Calculated properties

r²SCAN+rVV10 predicts that the palladium (001)/magnesium carbonate (10−14) (calcite structure) interface has an equilibrium interface separation d_eq of 2.17 Å.

r²SCAN+rVV10 gives the Pt3Sn (111)/germanium dioxide (101) (rutile structure) interface an equilibrium interface separation d_eq of 1.93 Å.

r²SCAN+rVV10 gives Pd(111) on HfO2(001) (baddeleyite structure) an equilibrium interface separation d_eq of 1.67 Å.

r²SCAN+rVV10 predicts that the nickel (111)/titanium dioxide (110) (rutile structure) interface has an equilibrium interface separation d_eq of 1.68 Å.

r²SCAN+rVV10 predicts that the sodium (110)/beryllium aluminate (101) (olivine structure) interface has an equilibrium interface separation d_eq of 1.37 Å.

r²SCAN+rVV10 predicts that the CuPd (110)/tin dioxide (100) (rutile structure) interface has an equilibrium interface separation d_eq of 1.56 Å.

r²SCAN+rVV10 predicts that the bismuth (0001)/tantalum(V) nitride (011) (pseudobrookite structure) interface has an equilibrium interface separation d_eq of 1.67 Å.

r²SCAN+rVV10 predicts that the chromium (110)/calcium tungstate (112) (scheelite structure) interface has an equilibrium interface separation d_eq of 1.29 Å.